Computed values

When CoMgLa<sub>2</sub>Ca (P4/mmm, tetragonal) is calculated with DFT (r2SCAN), the ε<sub>2</sub> at 3 eV excluding the intraband (Drude) term is 8.5 and the ε<sub>2</sub> at 5 eV excluding the intraband (Drude) term is 3.6.

When NiNbRbS<sub>3</sub> (P2<sub>1</sub>/m, monoclinic) is calculated with DFT (r2SCAN), the ε<sub>2</sub> at 3 eV excluding the intraband (Drude) term is 7.8 and the ε<sub>2</sub> at 5 eV excluding the intraband (Drude) term is 4.6.